Formula & Space group & System & Functional & Remark & Hf-177 isotropic HFCC [MHz] & ¹⁷⁷Hf dipolar HFC A_dip (A∥ = A_iso + 2A_dip) [MHz] \\
\hline
monoclinic hafnium oxide & P21/c, monoclinic & complex formed by substitutional Nb on the Hf site and substitutional Si on the Hf site, charge 0, spin 1/2, about C1 symmetry, nucleus: Hf with 7 O at 2.09 to 2.25 Å, 3.44 Å from the atom with the most spin & HSE06 & hardly checked against measurements for such a metal; the isotropic part lacks core polarization & 6.19 & -0.31 \\
ordered Hf0.5Zr0.5O2 & Pc, monoclinic & substitutional Cr on the Hf site, polar orthorhombic phase, Hf and Zr in alternate (001) planes, charge +1, spin 1/2, about C1 symmetry, nucleus: Hf with 7 O at 2.09 to 2.26 Å, 3.55 Å from the atom with the most spin & r2SCAN on HSE06 geometries & hardly checked against measurements for such a metal; may be spin-contaminated; the isotropic part lacks core polarization & 3.91 & 0.52 \\